DFT-PBEsol predicts that the (010) surface of Rb2K3Cl5 (space group C2/m) (5.3 Å film) has an electron affinity of 1.27 eV.
DFT-PBEsol gives the ordered Sc<sub>0.5</sub>Al<sub>0.5</sub>N(110) surface (space group P4/mmm, No. 123) (6.5 Å thick film) an electron affinity of 2.49 eV.
DFT (r2SCAN) predicts that a two-dimensional (2D) nanosheet of MoWSTe<sub>3</sub> (space group C2/m, No. 12) (2-layer slab) has an electron affinity of 4.19 eV.
PBE+D2 gives a two-dimensional (2D) nanosheet of O1-nickel dioxide (space group P-3m1, No. 164) (layer number N = 1) an electron affinity of 6.86 eV.
DFT-PBEsol predicts that the chalcopyrite magnesium silicon arsenide(110) surface (space group I-42d, No. 122) (10.5 Å thick film) has an electron affinity of 4.31 eV.
HSE06@PBE predicts that the (11-20) surface of HgZnS2 (space group P3m1) (7.9 Å film) has an electron affinity of 4.09 eV.
DFT-PBEsol predicts that the ScInO<sub>3</sub>(100) surface (space group C2/m, No. 12) (5.7 Å thick film) has an electron affinity of 4.20 eV.
DFT-PBE predicts that a two-dimensional (2D) nanosheet of Sc<sub>2</sub>Sb<sub>2</sub>Se<sub>4</sub>TeS (remark: doubtful) has an electron affinity of 3.83 eV.
DFT-PBE predicts that the ordered InP<sub>0.5</sub>Sb<sub>0.5</sub>(11-20) surface (space group R3m, No. 160) (4.4 Å thick film) has an electron affinity of 3.64 eV.
DFT-PBE predicts that the rhombohedral cesium germanium chloride(11-20) surface (space group R3m, No. 160) (3.9 Å thick film) has an electron affinity of 2.35 eV.
DFT-PBEsol predicts that the ordered In<sub>0.5</sub>Al<sub>0.5</sub>Sb(11-20) surface (space group R3m, No. 160) (11.2 Å thick film) has an electron affinity of 4.20 eV.
DFT-PBEsol gives the CaSrSi(001) surface (space group Pnma, No. 62) (4.5 Å thick film) an electron affinity of 2.00 eV.
DFT (r2SCAN) gives a two-dimensional (2D) nanosheet of brucite-type H<sub>2</sub>NiO<sub>2</sub> (layer number N = 1) an electron affinity of 0.96 eV.
r2SCAN+D4 gives a two-dimensional (2D) nanosheet of Bi<sub>5</sub>SbTe<sub>9</sub> (space group Cm, No. 8) (2-layer slab) (remark: doubtful) an electron affinity of 4.34 eV.
DFT (LDA) predicts that the SnTiS<sub>4</sub>(110) surface (space group Imma, No. 74) (5.0 Å thick film) has an electron affinity of 5.43 eV.
PBE+D3(BJ) predicts that a two-dimensional (2D) nanosheet of 1T-tin disulfide (3-layer slab) has an electron affinity of 5.18 eV. Experiment gives SnS2 (P-3m1) an electron affinity of 4.16 eV (single crystal, 300 K, slight surface contamination, possible band bending, XPS and IPES).
DFT (LDA) gives the (11-20) surface of CdHgSe2 (space group P3m1) (8.7 Å film) an electron affinity of 4.79 eV.
DFT-PBE predicts that the Bi<sub>2</sub>Sb<sub>2</sub>Se<sub>3</sub>Te<sub>3</sub>(010) surface (space group Cm, No. 8) (8.4 Å thick film) has an electron affinity of 4.06 eV.
HSE06@PBE gives the Al<sub>3</sub>B<sub>2</sub>P<sub>5</sub>(100) surface (space group Imm2, No. 44) (3.6 Å thick film) an electron affinity of 3.92 eV.
HSE06@PBE gives the (10-10) surface of 4H-SiC (space group P63mc) (8.1 Å film, hydrogen-capped) an electron affinity of 1.86 eV.
DFT-PBEsol predicts that the In<sub>2</sub>ScYN<sub>4</sub>(010) surface (space group Cm, No. 8) (6.6 Å thick film) has an electron affinity of 3.81 eV.
PBE0@PBE gives the β-silicon nitride(0001) surface (space group P6<sub>3</sub>/m, No. 176) (7.3 Å thick film) an electron affinity of 2.96 eV. Experiment gives Si3N4 (amorphous) an electron affinity of 2.1 eV.
hybrid DFT (HSE06) gives the (010) surface of Ga3PAs2 (space group Imm2) (12.0 Å film) an electron affinity of 3.71 eV.
DFT-PBEsol predicts that the (10-10) surface of In6As3SbP2 (space group P31m) (12.9 Å film) has an electron affinity of 4.17 eV.